orthorhombic MgB2C2(001) surface (Cmce, orthorhombic), top layer half a plane of Mg, then BC3, B6C2 and BC3 by DFT-r2SCAN => outer atoms move out from slab middle (Mg) -0.15 Å